Compound & Space group & System & Method & Migration barrier for Li by vacancies in all three directions [eV] \\
\hline
Li₃N (lithium nitride) & Pm3̄m, no. 221 & ion: Li, by: vacancy, directions: 3 & r2SCAN+rVV10 (on a learned potential's structures, which DFT didn't relax again where its forces were small, with any size correction from that potential's own relaxations) & 0.48 \\